Calculated properties

C11H23FeN2SSi2 in P-1 / r2SCAN+rVV10 / m*h,a 14 m_0
NaCd2ScCl8 in P2/m / r2SCAN+rVV10 / effective mass of holes at an angle of 17° to [101] 2.6 m_0 / hole effective mass along the b axis 7.6 m_0 / effective mass of holes at an angle of 13° to [10−1] 9.9 m_0
TlP2 in P21/c / r2SCAN+rVV10 / hole effective mass mh* at 16° from [100] 0.22 m_0 / hole effective mass along the b axis 0.23 m_0 / m* of holes at 16° from the normal to (001) 5.6 m_0
Os2Si3 in Pbcn / r²SCAN / hole effective mass along the b axis 0.21 m_0 / m*h,a 0.72 m_0 / effective mass of holes in the c direction 0.76 m_0
Mg2CdSnCl8 in P2/m / r2SCAN+rVV10 / effective mass of holes at an angle of 2° to [10−1] 0.54 m_0 / hole effective mass along the b axis 1.4 m_0 / effective mass of holes at an angle of 5° to [101] 13 m_0
Ag2(NO3)Cl in Pnma / r²SCAN / hole effective mass along the b axis 1.5 m_0 / m*h,a 5.2 m_0 / effective mass of holes in the c direction 7.9 m_0
RbTaSi3O9 in P-6c2 / r²SCAN / mh* (ab plane) 7.9 m_0 / effective mass of holes in the c direction 1.1 m_0
C11H11F3N2O4S in P-1 / r2SCAN+rVV10 / m*h,a 1.1 m_0 / hole band mass in a direction inclined at 2° to [001] 25 m_0
KNaSnS2 in C2/m / r2SCAN+rVV10 / hole band mass in a direction inclined at 4° to [001] 1.9 m_0 / hole effective mass along the b axis 3.9 m_0 / hole effective mass at 4 degrees from the direction perpendicular to the bc plane 12 m_0
Rb3PrTm2Te6 in C2/m / r2SCAN+rVV10 / m*h,a 0.38 m_0 / hole effective mass along the b axis 0.39 m_0 / mh* (⊥ ab plane) 2.6 m_0
Li3Ni2CoO6 in C2/m / r2SCAN+U / hole effective mass along the b axis 2.9 m_0 / effective mass of holes in the c direction 6.6 m_0
CuPO4 in P21/c / r²SCAN / hole effective mass along the b axis 1.9 m_0 / hole effective mass at 17 degrees from the direction perpendicular to the bc plane 2.8 m_0 / hole band mass in a direction inclined at 17° to [001] 5.4 m_0
C6H6AgN3O5 in P-1 / r2SCAN+rVV10 / m* of holes at 18° from the normal to (001) 35 m_0
Cs3LaPm2S6 in C2/m / r2SCAN+rVV10 / hole effective mass along the b axis 0.94 m_0 / m*h,a 0.94 m_0 / mh* (⊥ ab plane) 3.7 m_0
Hg5Re2O10 in P21/c / r2SCAN+rVV10 / hole effective mass along [10−1] 2.6 m_0 / effective mass of holes at an angle of 11° to [101] 3.4 m_0 / hole effective mass along the b axis 3.4 m_0
C7H8MnN4O3 in P-1 / r2SCAN+rVV10 / effective mass of holes at an angle of 10° to [1−10] 4.6 m_0 / hole band mass in a direction inclined at 9° to [001] 7.2 m_0 / effective mass of holes at an angle of 19° to [11−1] 18 m_0
BaAgP in I41md / r2SCAN+rVV10 / mh* (ab plane) 1.5 m_0 / effective mass of holes in the c direction 0.19 m_0
CsAg2IBr2 in P21/m / r2SCAN+rVV10 / effective mass of holes in the c direction 0.77 m_0 / hole effective mass along the b axis 2.5 m_0 / mh* normal to the bc plane 38 m_0
LiNiPdO4 in Imma / r2SCAN+U / effective mass of holes in the c direction 1.9 m_0 / hole effective mass along the b axis 1.9 m_0 / m*h,a 3.8 m_0
CsTbS2 in R-3m / r2SCAN+rVV10 / mh* (ab plane) 0.67 m_0 / effective mass of holes in the c direction 4.6 m_0
WHCl6 in P-1 / r2SCAN+U+rVV10 / hole effective mass at 3 degrees from the direction perpendicular to the bc plane 4.5 m_0 / hole effective mass at 20° from the normal to the ac plane 7.7 m_0 / hole band mass in a direction inclined at 16° to [001] 12 m_0
K2CoBr5 in I4mm / r2SCAN+U+rVV10 / mh* (ab plane) 0.39 m_0 / effective mass of holes in the c direction 1.3 m_0
LiInW2O8 in C2/c / r²SCAN / m* of holes at 9° from the normal to (001) 1.7 m_0 / hole effective mass along the b axis 4.6 m_0 / hole effective mass mh* at 9° from [100] 4.6 m_0
LaMoN3 in R3c / r²SCAN / mh* (ab plane) 1.3 m_0 / effective mass of holes in the c direction 1.3 m_0
Sr2Sn(OH)8 in P21/c / r2SCAN+rVV10 / hole effective mass at 15 degrees from the direction perpendicular to the bc plane 5.3 m_0 / hole effective mass along the b axis 9.6 m_0 / hole band mass in a direction inclined at 15° to [001] 20 m_0
BiMnNbO5 in P-1 / r2SCAN+U / hole effective mass at 10 degrees from the direction perpendicular to the bc plane 19 m_0 / effective mass of holes at an angle of 9° to [011] 23 m_0
LaPuNI2Br in C2/m / r2SCAN+rVV10 / hole effective mass along the b axis 6.0 m_0
C20H18CoN6O10 in P-1 / r2SCAN+rVV10 / m*h,a 12 m_0
GaGeF5 in Immm / r²SCAN / m*h,a 0.96 m_0 / effective mass of holes in the c direction 2.1 m_0 / hole effective mass along the b axis 8.7 m_0
C15H10KNO5 in P21 / r2SCAN+rVV10 / hole effective mass along the b axis 3.0 m_0 / hole effective mass along [10−1] 10 m_0
C9H15N3O6S in P-1 / r2SCAN+rVV10 / effective mass of holes in the c direction 2.8 m_0
AuV2O6 in Ibam / r2SCAN+U / effective mass of holes in the c direction 2.5 m_0 / hole effective mass along the b axis 9.6 m_0 / m*h,a 27 m_0